CH₂C(O)O + O → CHC(O)O + OH reaction with all species adsorbed on Rh(100) | r2SCAN+rVV10//rev-vdW-DF2 (remark: the same calculation in rev-vdW-DF2 missed its lab check) | activation barrier from the separately adsorbed reactants: 1.41 eV
the reaction Ru(C2H5)Cp(CO)2* + O* → Ru(C2H5)(CO)2* + cyclo[CH(O)CHCHCHCH]* on Ru(10-15) precovered with 5.9 O per nm², 1.69 nm² cell | optB88-vdW//rev-vdW-DF2 (remark: the same calculation in rev-vdW-DF2 missed its lab check on clean surfaces' barriers; the layer rearranges into a higher form than its reference, and a lower one may exist; the barrier may be far too high, as the path may not begin at the reactant's lowest pose; the search may have missed a lower arrangement of the layer; a lower path, on which other bonds change too, may exist; the barrier may be too low, as DFT didn't follow the whole path; a lower path may have been missed; DFT didn't follow the whole path) | activation barrier from the separately adsorbed reactants: 2.35 eV
step MoCl₅* + SiCl₃* → MoCl₄* + SiCl₄* on the Si-terminated (10-11) facet of hexagonal MoSi₂ | r2SCAN+rVV10//rev-vdW-DF2 (remark: the same calculation in rev-vdW-DF2 missed its lab check; the surface itself rearranges; further bonds break past the saddle) | activation barrier from the separately adsorbed reactants: 1.08 eV
the reaction HfNI3* + H* → HfNI2* + HI* on Hf/N-terminated HfN(100) | r2SCAN+rVV10//rev-vdW-DF2 (remark: the same calculation in rev-vdW-DF2 missed its lab check; freeing the products takes more than this barrier; a much lower path may exist; the path's real top is probably higher; only an estimate, as no saddle converged; a reactant or product has no intact minimum) | activation barrier from the separately adsorbed reactants: 2.78 eV
surface reaction H₂(ads) + Br(ads) → HBr(ads) + H(ads) on Mo(321) bearing 7.2 preadsorbed Br per nm², 1.11 nm² cell | r2SCAN+rVV10//rev-vdW-DF2 (remark: the same calculation in rev-vdW-DF2 missed its lab check on clean surfaces' barriers; the barrier may be too high, as the path starts above the reactants' lowest state; the layer rearranges into a higher form than its reference, and a lower one may exist; only an estimate, as no saddle converged) | activation barrier from the separately adsorbed reactants: 2.80 eV | reverse activation barrier from the separately adsorbed products: 1.95 eV
CH₂CH + O → C₂H₂ + OH reaction with all species adsorbed on Ir(100) | RPBE//rev-vdW-DF2 | activation barrier from the separately adsorbed reactants: 0.93 eV